Simulation summary

Within a dielectric-dependent hybrid + spin-orbit coupling, BaZr0.5Sn0.5O3/BaZr0.5Ge0.5O3 on BaZr0.5Ge0.5O3(001) is found to have a valence band step from BaZr0.5Ge0.5O3 to BaZr0.5Sn0.5O3 of -0.326 eV, a computed band gap E_g of BaZr0.5Sn0.5O3 of 6.825 eV and a computed band gap E_g of BaZr0.5Ge0.5O3 of 5.997 eV.

the Pt(111)/HfO2(111) (baddeleyite type) interface was studied in r2SCAN+rVV10 with HSE06 band edges, where its electron injection barrier equals 2.61 eV. Experiment gives Pt on HfO2 a Schottky barrier for electrons of 3.3 eV (film, from band gap minus valence band offset, XPS).

Within r2SCAN with HSE06 band edges, the CaTa/amorphous HfO2 interface (remark: a learned potential made the glass; doubtful) is found to have a hole injection barrier of 4.549 eV.

Within r2SCAN with HSE06 band edges, YAs on Si(001) (remark: this method failed its lab check) is found to have an electron injection barrier of 0.22 eV and a hole injection barrier of 0.90 eV.